Ba$_3$Nb$_3$O$_{12}$B$_2$ in #189 by r2SCAN meta-GGA => compression modulus 147 GPa
Mn$_2$PbTlSeBr$_5$ in #11 by r²SCAN+U+rVV10 => heat of formation -1.07 eV/atom
Sn$_3$Ba in #194 by r2SCAN meta-GGA => net magnetic moment μ 0.00 μ_B/atom
WBSe$_3$ in #164 by r²SCAN+rVV10 => crystal density 7.58 g/cm^3, energy relative to the most stable decomposition products 7 meV per atom, cohesive energy E$_c$ 5.02 eV/atom